Mo2WZrS8 [P3m1, trigonal], neutral V_S (site 8 of 8), 36-atom host supercell | GFN1-xTB (tight binding) (remark: doubtful: it relaxed to a cell whose proportions differ from the given one's by over 8%) | D(E) averaged from about 0.4 eV below to about 0.4 eV above EF 0.379 states/eV per atom
ordered Zr0.75Ti0.25Se0.25Te1.75 [P3m1, trigonal] | r2SCAN+D3(BJ) | D(E) averaged from about 0.4 eV below to about 0.4 eV above EF 0.373 states/eV per atom
Sn3S5Se [P31m, trigonal], sheet, 2-layer stack | HSE06+D3 | nearest-neighbor distance averaged over all atoms 2.569 Å | height difference Δz between the highest and lowest atoms 9.237 Å | average layer-to-layer distance 6.187 Å
Nb5Zr2C3 [R-3m, rhombohedral], neutral V_Zr, 40-atom host supercell | SG4 | D(E) averaged from about 0.4 eV below to about 0.4 eV above EF 0.761 states/eV per atom
Al6CuRu2 [C2/m, monoclinic] | PBEsol | E_f -0.46 eV atom⁻¹
InIr2Sc [P4/mmm, tetragonal], neutral V_Ir, relative to the pure elements, supercell of 32 atoms | MACE-MPA-0 (machine-learned potential) | formation energy 1.12 eV
GaTaO4 [Pnc2], neutral Ga-on-Ta antisite, 24-atom cell, from the pure elements | MACE-MPA-0 (machine-learned potential) | formation energy 7.55 eV
Cu2MgBa2 [P4/mbm, tetragonal] | r2SCAN | length of lattice vector a 8.229 Å | length of lattice vector c 4.509 Å
MgBeZnTe3 [P3m1], (11-20) surface, 4.2 Å film | MS0 | computed E_gap 2.55 eV
SnCd2O4 [Pbam, orthorhombic] | ωB97X | computed largest energy gap near the Fermi level 6.948 eV | computed E_LUMO − E_HOMO 6.948 eV
Na2LaYTe4 [P2/m] | optB88-vdW (remark: doubtful: it includes the strain energy of another functional's geometry) | E_f -1.45 eV atom⁻¹
LaOH [R-3m], (11-20) surface, 10.0 Å film | optB86b-vdW | ionisation energy 4.13 eV
TiIr2Al [I4/mmm], Ru substituting for Ir, 1 in 16 | PBEsol | D(E) averaged from about 0.4 eV below to about 0.4 eV above EF 0.278 states/eV per atom
LaYSbBi [R3m, rhombohedral] | PBEsol | D(E) averaged from about 0.4 eV below to about 0.4 eV above EF 0.200 states/eV per atom | Hill shear modulus 31.74 GPa | isotropic Young's modulus in the Voigt–Reuss–Hill (VRH) scheme 80.67 GPa | single-crystal elastic constant C11 99.57 GPa | single-crystal elastic constant C12 30.83 GPa | single-crystal elastic constant C13 46.06 GPa
kesterite ZnCu2GeS4, Ti_Ge, 1 of 4 replaced | r2SCAN+D3(BJ) | computed largest energy gap near the Fermi level 1.026 eV | computed E_LUMO − E_HOMO 1.026 eV; vs experimental value: undoped ZnCu2GeS4 (kesterite, I-4): band gap = 1.85 eV (direct)
Ca3SnSe4 [P4/mmm], (110) surface, 14.7 Å film | HSE06 | electron affinity (EA) 2.91 eV
HfNbSeTe3 [Pm], neutral Nb-on-Te antisite (site 2 of 3), 24-atom cell, from the pure elements | vdW-DF-cx (remark: doubtful: it includes the strain energy of another functional's geometry) | formation energy 3.38 eV
Al5PdY [P4/mmm, tetragonal], neutral V_Al (12-fold site), relative to the pure elements, supercell of 28 atoms | HSE06 (remark: doubtful: it includes the strain energy of another functional's geometry) | formation energy 1.61 eV
PtLa [Cmcm, orthorhombic], neutral La_Pt, 24-atom cell, La-rich growth conditions | OFR2 (remark: doubtful: it includes the strain energy of another functional's geometry) | formation energy 1.02 eV
Pb4Sn4SeS5Te2 [Fmm2] | PET-OMat-S (machine-learned potential) | E_f -0.42 eV atom⁻¹
Pt8La2P [Cm, monoclinic], neutral V_Pt (site 5 of 5), 33-atom host supercell | r2SCAN+SOC | D(E) averaged from about 0.4 eV below to about 0.4 eV above EF 0.456 states/eV per atom
Ga4Ti2La, (100) film, roughly 14 angstroms thick, using the ordered phase's crystallographic axes, outermost gallium atoms replaced by indium | AM05 | D(E) averaged from about 0.2 eV below to about 0.2 eV above EF 1.074 states/eV per atom
Cd3PbSe2Te2 [Amm2, orthorhombic], (010) surface, slab thickness = 5.0 Å | HSEsol | electron affinity (EA) 4.07 eV
CuSO4 [P2_1/m, monoclinic], sheet, 1-layer | r2SCAN+D3(BJ) (remark: not the ground state) | total magnetic moment per atom 0.17 μ_B/atom
Ti8SiC3 [R-3m, rhombohedral], Hf_Ti (3-fold site), 1 of 16 replaced | HSE06 | energy of substitution -0.38 eV
HfIrCu4 [F-43m], neutral Cu-on-Ir antisite, 24-atom cell | PBEsol | D(E) averaged from about 0.4 eV below to about 0.4 eV above EF 0.541 states/eV per atom
RuNiCo6Rh4 [P-1, triclinic] | r2SCAN (remark: doubtful) | Hill shear modulus 96.79 GPa | isotropic Young's modulus in the Voigt–Reuss–Hill (VRH) scheme 253.5 GPa | ΔE_mix vs. C2/m Rh2Co3Ni and C2/m Rh2Co3Ru 7.476 meV atom⁻¹ | Poisson's ratio νH in the Hill approximation 0.309 | longitudinal wave speed cL in a polycrystal 5.799 km s⁻¹ | aggregate shear-wave velocity VS 3.046 km s⁻¹
Mo3Ti [Fm-3m, cubic] | AM05 | average volume per atom 15.1 Å3/atom
HfWSiGe3 [C2, monoclinic] | PET-OMat-S (machine-learned potential) | average volume per atom 16.1 Å3/atom
Sn3AlCa4 [I4/mcm, tetragonal], (101) surface, slab thickness = 5.3 Å | HSE06 | computed E_gap 0.00 eV
InGa4PAs4 [R3m] | HSE06 | computed lowest direct band-gap energy E_dir 0.875 eV
SnMoW [I4/mmm, tetragonal] | LDA | D(E) averaged from about 0.4 eV below to about 0.4 eV above EF 0.409 states/eV per atom